First-principles data

hexagonal Sc3Ru2IrAl3(10-10) surface (No. 189), 11.7 Å thick layer by PET-OMat-S (machine-learned potential) → surface energy 1.53 J/m2
Ta2NbWCo8 (P3m1), neutral Co vacancy (site 1 of 4), 36-atom cell by r2SCAN meta-GGA → density of states within about 0.4 eV of the Fermi level 1.157 states/eV per atom, spin polarisation near the Fermi level -22.40 %, net spin moment of the cell 37.49 μB, largest spin moment on one atom 1.802 μB
Sr2Pd4GeAs3 (C222), La substituting for Sr, 1 in 6 by r2SCAN+rVV10 → substitution energy -0.95 eV
orthorhombic Ag5AuGe2 (No. 38) by r2SCAN meta-GGA → theoretical band gap 0.00 eV
Hf3Ti2N5 (I4/mmm) by r2SCAN+SOC → volume 10.9 Å³/atom
CaMg2Zn9 (C2/m), neutral Ca-on-Mg antisite, 36-atom cell, from the pure elements by DFT-LDA (remark: doubtful: it includes the strain energy of another functional's geometry) → formation energy -0.64 eV
orthorhombic YRhGa(010) surface (No. 62), 8.5 Å thick layer by HSE06 hybrid DFT → work function 3.71 eV
Mg2Rh (I4/mmm) by DFT-LDA → density of states within about 0.4 eV of the Fermi level 0.343 states/eV per atom
monoclinic Ga6AlAs4Sb3 (No. 8), neutral Ga antisite on the As site (GaAs) (site 1 of 4), 42 atoms per supercell by r2SCAN meta-GGA (remark: doubtful: the moment doesn't fit the electron count, so bands are partly filled on this k-mesh) → net spin moment of the cell 0.629 μB, largest spin moment on one atom 0.071 μB
monoclinic ordered BaGe3Te3.5Se0.5 (No. 8) by r2SCAN meta-GGA → hole mass (harmonic mean over directions) 0.189 m_e
Li4SO (P4/mmm) by GGA-PBEsol → density 1.839 g/cm³, mean distance to the nearest neighbour 2.172 Å, mean distance from S to its 8 nearest neighbours 2.333 Å, mean distance from O to its 8 nearest neighbours 2.140 Å
tetragonal AgZn2AlO4 (No. 121), Pb-for-Al substitution (PbAl), 1 in every 4 substituted by GGA-PBEsol (remark: doubtful) → net spin moment of the cell 0.087 μB, largest spin moment on one atom 0.011 μB
tetragonal Co2CuSi2 (No. 127), Ga-for-Si substitution (GaSi), 1 in every 12 substituted by vdW-DF3-opt1 → density of states within about 0.4 eV of the Fermi level 0.354 states/eV per atom
rhombohedral ordered Mg0.25Cd0.75Se0.25Te0.75 (No. 160), neutral Se antisite on the Te site (SeTe) (site 1 of 3), 32-atom simulation cell, with respect to the elemental phases by LAK (remark: doubtful: it includes the strain energy of another functional's geometry) → formation energy -0.72 eV
tetragonal AgAl6(101) surface (No. 139), 8.6 Å thick layer by HSE06 hybrid DFT → density of states within about 0.2 eV of the Fermi level 0.350 states/eV per atom
tetragonal V2CuAl (No. 123), Ni-for-Cu substitution (Ni_Cu), 1 in every 8 substituted by DFT-LDA → density of states within about 0.4 eV of the Fermi level 0.889 states/eV per atom
orthorhombic Sc5HfZn6(010) surface (No. 65), 7.0 Å thick layer by HSE06 hybrid DFT → theoretical band gap 0.00 eV
monoclinic Li4NCl (No. 12), Pb-for-Li substitution (PbLi) (6-fold site), -1.5% biaxial strain in the (10-10) plane (indexed on the ordered cell), 1 in 16 by GGA-PBEsol → mean distance from the doped site to its 6 nearest neighbours 2.706 Å, change in volume per atom 31.61 %
Sc4PtPd2Zn (R-3m), Hf substituting for Sc (14-fold site), 1 in 16 by r2SCAN meta-GGA → lattice constant a 4.663 Å, lattice constant c 22.96 Å, mean distance from the doped site to its 14 nearest neighbours 3.036 Å, change in volume per atom 0.200 %
monoclinic MgIrZn (No. 12), neutral Zn antisite on the Mg site (ZnMg), 36 atoms per supercell by HSE06 hybrid DFT → density of states within about 0.4 eV of the Fermi level 0.399 states/eV per atom
La2Rh2Pd (P4/mbm), (101) surface, 3.4 Å film by r2SCAN meta-GGA → surface energy 0.96 J/m2
Ti4TaN4 (I4/m) by MACE-MPA-0 (machine-learned potential) (remark: without LO-TO splitting) → highest zone-center phonon frequency 539 cm-1
Sr3MgP (Pm-3m), neutral Mg-on-Sr antisite, 40-atom cell by r2SCAN meta-GGA → mean outward shift of the defect site's first shell of neighbours -0.296 Å, largest shift of a host atom 0.296 Å
rhombohedral ordered Ba0.5Sr0.5InI3 (No. 146) by HSE06 hybrid DFT → theoretical band gap 3.50 eV